{"formula": "KCo2Se2", "sg": "I4/mmm, no. 139", "xc": "r2SCAN shifted to the HSE06 gap", "RI (long-wavelength limit)": 2.90, "high-frequency dielectric constant": 8.50, "n at 589 nm": 3.65, "long-wavelength birefringence": 0.687, "optical birefringence at 589 nm": 1.448, "direct absorption onset at α = 1 μm⁻¹ [eV]": 1.53}